Computed values

Crystal  Space group  Theory  Result
C6H16Cu2N2O12  P-1, No. 2  r2SCAN+rVV10  hole mass 15° off [10−1] 23 m₀; hole mass 5° off [101] 31 m₀
K2BaZn2Se4  C2/m, No. 12  r2SCAN+rVV10  hole effective mass along the b axis 0.36 m₀; hole effective mass at 7° from the c axis 3.5 m₀; effective mass of holes at 7° to the bc-plane normal 9.4 m₀